Simulation summary

r²SCAN run on cubic Fe4YLa [#216] finished: μ_0M_s = 0.91 T, spin polarisation P(EF) = -78 %
r2SCAN+rVV10 run on tetragonal Sr11P10 [#139] finished: μ_0M_s = 0.005 T, spin polarisation P(EF) = 73 %
r²SCAN run on Sr2MgPuS5 [Cmc21] finished: μ_0M_s = 0.21 T
r²SCAN run on tetragonal RuNi3Y2As4 [#115] finished: μ_0M_s = 0.042 T, spin polarisation P(EF) = 35 %
r²SCAN run on FeNiPd6 [P4/mmm] finished: μ_0M_s = 0.65 T, spin polarisation P(EF) = -56 %
r2SCAN+rVV10 run on orthorhombic PuI2Br [#71] finished: μ_0M_s = 0.35 T
r²SCAN run on tetragonal Ni5S4 [#121] finished: μ_0M_s = 0.11 T, spin polarisation P(EF) = 4 %
r2SCAN+U run on rhombohedral MoInBa2O6 [#166] finished: μ_0M_s = 0.078 T
r²SCAN run on monoclinic Ni2Co3Ta2 [#12] finished: μ_0M_s = 0.39 T, spin polarisation P(EF) = -33 %
r²SCAN run on cubic MoPu3Ba4O12 [#229] finished: μ_0M_s = 0.22 T
r²SCAN run on trigonal HgCu2Tl3F9 [#164] finished: μ_0M_s = 0.10 T, spin polarisation P(EF) = -100 %
r2SCAN+U run on cubic CrLi4F7 [#216] finished: μ_0M_s = 0.25 T